Computed values

Task: estimate the r2SCAN+rVV10 result for CsHg₂VCl₈ [P1̄].
Answer: hull distance 39 meV per atom, cohesive energy E_c 2.85 eV per atom, D_calc 4.25 g/cc and formation enthalpy with spin-orbit coupling -1.373 eV per atom